Calculated properties

Ti(OMe)4 adsorbed on bare Cu(111), coverage 1.14 per nm², intact; r²SCAN+rVV10; deformation energy of the surface 0.11 eV; deformation energy of the adsorbate 0.33 eV; interaction energy of the deformed adsorbate and surface -1.66 eV; nonlocal dispersion term of the adsorption energy -0.74 eV
monoclinic ZrO2 in P21/c, C on O's site next to Si on Zr's site, charge +2, at a 3-fold site of O, C1 symmetry, local vibrational mode: the 2nd highest of 2; PBEsol at r²SCAN's lattice (remark: its lab check passed, but had no case like this); harmonic wavenumber 878 cm-1
RuCl2(CO)2* → RuCl2(CO)* + CO* on Ru(0001) precovered with 5.9 Cl atoms/nm², 1.02 nm² cell; optB88-vdW//rev-vdW-DF2 (remark: the same calculation in rev-vdW-DF2 missed its lab check on clean surfaces' barriers; an adsorbed state may be short-lived; the barrier may be too high, as the path starts above the reactants' lowest state; the saddle has no imaginary mode on a rigid slab; the barrier may be too low, as DFT didn't follow the whole path; an earlier saddle may be higher); reverse activation barrier from the separately adsorbed products 1.57 eV
a-SiO2 functionalized with OH at 4.1 groups/nm², C atom (in C2H5Ga; bonded to 3 H and C) of the adsorbed product of the step O-H* + O-GaEt2* → (O)2GaEt* + C2H6 (earlier: GaEt3 binds at O-H and loses Et as C2H6), at a coverage of 0.69/nm²; HSE06 ΔSCF on r²SCAN+rVV10 geometries (remark: not checked against measurements; one small patch, and a learned potential made the glass; the surface is metastable, as it has a lower form; the product may have lower forms); core-level C 1s binding-energy shift (relative to C bonded to 3 H and C in gaseous GaEt3) 0.19 eV
TaN in P-6m2, O_i center, p(H2O) = p(H2) = 1 bar, assuming no compound formation; r²SCAN+rVV10 on rescaled r²SCAN geometries (remark: not checked against measurements); log10 of the solubility in O atoms per host atom (100 °C) -35.0; log10 of the solubility in O atoms per host atom (400 °C) -20.7; log10 of the solubility in O atoms per host atom (800 °C) -13.9
polar orthorhombic (Pca21) ZrO2 with Sc on 6.25% of the cation sites and compensating vacancies on 1.56% of the O sites, (001) film at +1% biaxial strain, one quasi-random Zr30Sc2O63 cell, single domain, axis 1 the long one and 3 along the polarization as counted from fluorite; r²SCAN+rVV10 (remark: not checked against measurements); elastic constant C44 79 GPa; elastic constant C55 74 GPa; elastic constant C66 105 GPa
AlH(CH3)2F* → Al(CH3)2F* + H* on the Al-terminated Al3Ta(110) surface; harmonic transition-state theory on RPBE//rev-vdW-DF2 (remark: an earlier saddle may be higher; no saddle was found on the path); log10 of the forward rate constant in s⁻¹ (200 °C) 7.2; log10 of the forward rate constant in s⁻¹ (300 °C) 8.0; log10 of the forward rate constant in s⁻¹ (400 °C) 8.6
Co(tmeda)Cl2* + Al(CH3)2* → Co(tmeda)Cl* + Al(CH3)2Cl* on the Al/Co-terminated CoAl(110) surface, tmeda: tetramethylethylenediamine; optB88-vdW//rev-vdW-DF2 (remark: the same calculation in rev-vdW-DF2 missed its lab check; only an estimate, as no saddle converged); activation barrier from the separately adsorbed reactants 0.10 eV
Ge-I, V_Ge center, at the measured lattice, charge -3, spin 1/2, about C1 symmetry, nucleus: Ge with 4 Ge at 2.46 to 2.52 Å, 5.63 Å from the atom with the most spin; r²SCAN on HSE06 geometries (remark: probably depends on the cell's size; sensitive to the k-mesh; the isotropic part lacks core polarization); isotropic ⁷³Ge hyperfine coupling a -7.71 MHz; axial ⁷³Ge hyperfine coupling b (A∥ = a + 2b) -1.02 MHz
3C-SiC, O_C-V_C pair, energetically preferred configuration in each charge state; DD-r²SCAN (remark: not checked against measurements); lowest principal value of the elastic dipole (positive if it expands the crystal) (charge +2, Fermi level at the valence band top) -21.6 eV; middle principal value of the elastic dipole (positive if it expands the crystal) (charge +2, Fermi level at the valence band top) -7.8 eV; highest principal value of the elastic dipole (positive if it expands the crystal) (charge +2, Fermi level at the valence band top) 21.1 eV
gas-phase ion-pair formation e⁻ + AlH(NEtMe) → AlH⁻ + NEtMe⁺ (rearranged) + e⁻; r²SCAN-D4//ωB97X-D3(BJ) (remark: not checked against measurements); thermochemical threshold energy at 0 K 7.54 eV
cubic Y2O3, H_i center, charge +1, atom: O with 1 H at 0.99 Å, 4 Y at 2.36 to 2.68 Å and 1 O at 2.74 Å, 1.0 Å from the defect; PBEsol ΔSCF on r²SCAN geometries (remark: such values missed their lab check; r2SCAN's shift here is within 25% of that measured for like bonds); core-level O 1s binding-energy shift (relative to the perfect crystal) 2.56 eV